Simulation summary

We ran rev-vdW-DF2//r²SCAN+rVV10 on the removal of one surface atom as SrF2(g) on initially clean TiO2-ended tetragonal SrTiO3(001) slab in which 2.5 O nm⁻² have each been replaced by 2 F (cell area 1.21 nm²) (remark: not checked against measurements; an upper bound) and found that its lowest-energy removal cost among the sites examined, any ligands taken off the surface is 4.63 eV.